Calculated properties

We ran ωB97M-V/SMD//B3LYP-D4 with no outer waters on [ZnCl3(OH)]2− in water (singlet tetrahedral complex) and found that its Wiberg bond order of the Zn–Cl bond is 0.21 and its Wiberg bond order of the Zn–hydroxide bond is 0.19.